First-principles data

Task: estimate the r2SCAN result for rhombohedral KAsF6 (potassium hexafluoroarsenate) [R-3m, rhombohedral].
Answer: mean K Bader volume 19.2 Å³, mean As Bader volume 5.0 Å³ and mean F Bader volume 14.7 Å³